Task: estimate the PBEsol result for RuFeP4 (P2/m).
Answer: shear modulus (Hill average) 154.4 GPa, Young's modulus (Hill average) 369.2 GPa, Poisson's ratio (Hill average) 0.196, longitudinal speed of sound in a polycrystal 8.363 km/s and transverse speed of sound in a polycrystal 5.144 km/s

Q: What does r2SCAN+D3(BJ) give for C10H6N2O2 (P-1, #2)?
A: The shear modulus (Hill average) is 5.48 GPa, the Young's modulus (Hill average) is 14.33 GPa and the Poisson's ratio (Hill average) is 0.307.

Q: What does MACE-MPA-0 (machine-learned potential) give for La4AlSiNO8 (P21/c)?
A: The shear modulus (Hill average) is 51.93 GPa, the Young's modulus (Hill average) is 135.7 GPa, the Poisson's ratio (Hill average) is 0.306, the longitudinal speed of sound in a polycrystal is 5.937 km/s, the transverse speed of sound in a polycrystal is 3.138 km/s and the elastic Debye temperature is 416.2 K.

Task: estimate the Stillinger-Weber (force field) result for Zn5CdSSe5 (P3m1, #156).
Answer: shear modulus (Hill average) 30.39 GPa, Young's modulus (Hill average) 78.78 GPa, elastic constant C11 108.8 GPa, elastic constant C12 44.47 GPa, elastic constant C13 40.99 GPa and elastic constant C33 108.6 GPa

Q: What does PBEsol give for SnMgAg2STe3 (Cc, #9)?
A: The shear modulus (Hill average) is 12.89 GPa, the Young's modulus (Hill average) is 35.11 GPa, the Poisson's ratio (Hill average) is 0.362, the longitudinal speed of sound in a polycrystal is 3.331 km/s, the transverse speed of sound in a polycrystal is 1.549 km/s and the elastic Debye temperature is 167.3 K.

Task: estimate the PET-OMat-S (machine-learned potential) result for Ni5Rh4 (I4/mmm, #139).
Answer: shear modulus (Hill average) 98.98 GPa, Young's modulus (Hill average) 255.5 GPa, elastic constant C11 352.6 GPa, elastic constant C12 104.5 GPa, elastic constant C13 161.5 GPa and elastic constant C33 272.3 GPa

Task: estimate the MACE-MPA-0 (machine-learned potential) result for PbMn3 (P4mm, #99) (remark: doubtful).
Answer: shear modulus (Hill average) 40.65 GPa, Young's modulus (Hill average) 100.8 GPa, elastic constant C11 99.12 GPa, elastic constant C12 47.30 GPa, elastic constant C13 47.32 GPa and elastic constant C33 99.11 GPa

Task: estimate the MACE-MPA-0 (machine-learned potential) result for MgCo2Cd (P4/mmm) (remark: not the ground state).
Answer: shear modulus (Hill average) 42.31 GPa, Young's modulus (Hill average) 110.9 GPa, elastic constant C11 123.7 GPa, elastic constant C12 86.74 GPa, elastic constant C13 82.88 GPa and elastic constant C33 127.0 GPa

Task: estimate the SevenNet-l3i5 (machine-learned potential) result for Al12Cr (Im-3, #204).
Answer: shear modulus (Hill average) 31.20 GPa, Young's modulus (Hill average) 84.17 GPa, elastic constant C11 130.4 GPa, elastic constant C12 73.96 GPa, elastic constant C44 33.38 GPa and Poisson's ratio (Hill average) 0.349

Task: estimate the MACE-MPA-0 (machine-learned potential) result for AlSc2Sb (Cmcm, #63) (fixed Sc2SnSb cell).
Answer: shear modulus (Hill average) 31.87 GPa, Young's modulus (Hill average) 79.49 GPa, Poisson's ratio (Hill average) 0.247, longitudinal speed of sound in a polycrystal 4.862 km/s, transverse speed of sound in a polycrystal 2.818 km/s and elastic Debye temperature 319.8 K

Q: What does GAM give for BiCuCs2Cl6 (I4/mmm, #139) (fixed Cs2CuAuCl6 cell)?
A: The shear modulus (Hill average) is 4.59 GPa, the Young's modulus (Hill average) is 12.98 GPa, the elastic constant C11 is 47.33 GPa, the elastic constant C12 is 22.32 GPa and the elastic constant C13 is 19.78 GPa.

Task: estimate the PET-OMat-S (machine-learned potential) result for Al6CuNi2Pt3 (Cmmm, #65).
Answer: shear modulus (Hill average) 45.20 GPa, Young's modulus (Hill average) 124.1 GPa, Poisson's ratio (Hill average) 0.373, longitudinal speed of sound in a polycrystal 4.872 km/s, transverse speed of sound in a polycrystal 2.195 km/s and elastic Debye temperature 308.1 K

Q: What does MACE-MPA-0 (machine-learned potential) give for Ba3SrAu2O (Cmme)?
A: The shear modulus (Hill average) is 16.14 GPa, the Young's modulus (Hill average) is 41.39 GPa, the highest zone-centre vibration of the computed cell is 298.0 cm⁻¹, the energy relative to the Immm order is -3.400 meV/atom, the Poisson's ratio (Hill average) is 0.282 and the longitudinal speed of sound in a polycrystal is 2.861 km/s.

Task: estimate the SevenNet-0 (machine-learned potential) result for Hf3Ge2SiN8 (R3m, #160).
Answer: shear modulus (Hill average) 101.0 GPa, Young's modulus (Hill average) 263.6 GPa, elastic constant C11 349.4 GPa, elastic constant C12 153.1 GPa, elastic constant C13 156.6 GPa and elastic constant C33 392.2 GPa

Q: What does SevenNet-0 (machine-learned potential) give for Zr4C3O (R-3m, #166)?
A: The shear modulus (Hill average) is 103.6 GPa, the Young's modulus (Hill average) is 269.8 GPa, the elastic constant C11 is 377.5 GPa, the elastic constant C12 is 156.3 GPa, the elastic constant C13 is 157.6 GPa and the elastic constant C33 is 344.9 GPa.

Q: What does PET-OMat-S (machine-learned potential) give for Cd3AuCa (I4mm, #107)?
A: The shear modulus (Hill average) is 9.05 GPa, the Young's modulus (Hill average) is 25.47 GPa, the elastic constant C11 is 43.97 GPa, the elastic constant C12 is 43.30 GPa, the elastic constant C13 is 39.37 GPa and the elastic constant C33 is 97.45 GPa.

Task: estimate the r2SCAN result for Zr8NiRuGa2 (P422).
Answer: shear modulus (Hill average) 22.17 GPa, Young's modulus (Hill average) 62.50 GPa, elastic constant C11 175.5 GPa, elastic constant C12 103.7 GPa, elastic constant C13 83.29 GPa and elastic constant C33 151.9 GPa

Q: What does EAM (force field) give for W5Ta2Mo (Pm, #6)?
A: The shear modulus (Hill average) is 126.1 GPa, the Young's modulus (Hill average) is 327.4 GPa, the Poisson's ratio (Hill average) is 0.298, the longitudinal speed of sound in a polycrystal is 4.999 km/s, the transverse speed of sound in a polycrystal is 2.682 km/s and the elastic Debye temperature is 351.7 K.

Task: estimate the MACE-MPA-0 (machine-learned potential) result for NbCsCl3 (P6_3/mmc, #194) (remark: doubtful: it relaxed to a cell whose proportions differ from the given one's by over 8%).
Answer: shear modulus (Hill average) 6.56 GPa, Young's modulus (Hill average) 17.12 GPa, elastic constant C11 21.06 GPa, elastic constant C12 11.01 GPa, elastic constant C13 8.99 GPa and elastic constant C33 32.29 GPa

Q: What does MACE-MPA-0 (machine-learned potential) give for Pd2CoZr3Ge3 (Amm2, #38)?
A: The shear modulus (Hill average) is 73.77 GPa, the Young's modulus (Hill average) is 190.3 GPa, the Poisson's ratio (Hill average) is 0.290, the longitudinal speed of sound in a polycrystal is 5.447 km/s, the transverse speed of sound in a polycrystal is 2.962 km/s and the elastic Debye temperature is 384.5 K.

Task: estimate the Stillinger-Weber (force field) result for Hg4CdSe2Te3 (I-4m2, #119).
Answer: shear modulus (Hill average) 16.90 GPa, Young's modulus (Hill average) 45.15 GPa, elastic constant C11 70.40 GPa, elastic constant C12 29.67 GPa, elastic constant C13 37.26 GPa and elastic constant C33 62.27 GPa

Q: What does SevenNet-0 (machine-learned potential) give for AuIrF6 (R-3, #148) (remark: doubtful: it relaxed to a cell whose proportions differ from the given one's by over 8%)?
A: The shear modulus (Hill average) is 5.66 GPa, the Young's modulus (Hill average) is 14.64 GPa, the elastic constant C11 is 15.77 GPa, the elastic constant C12 is 4.66 GPa, the elastic constant C13 is 16.52 GPa and the elastic constant C33 is 37.69 GPa.

Task: estimate the PBEsol result for Bi3Al2Ga (P3m1, #156).
Answer: shear modulus (Hill average) 21.78 GPa, Young's modulus (Hill average) 55.99 GPa, elastic constant C11 76.87 GPa, elastic constant C12 31.38 GPa, elastic constant C13 21.03 GPa and elastic constant C33 90.41 GPa

Task: estimate the PET-OMat-S (machine-learned potential) result for Al2Pt4MnNb (P4/mmm, #123) (remark: not the ground state).
Answer: shear modulus (Hill average) 55.96 GPa, Young's modulus (Hill average) 152.1 GPa, highest zone-centre vibration of the computed cell 305.7 cm⁻¹, Poisson's ratio (Hill average) 0.359, longitudinal speed of sound in a polycrystal 4.364 km/s and transverse speed of sound in a polycrystal 2.046 km/s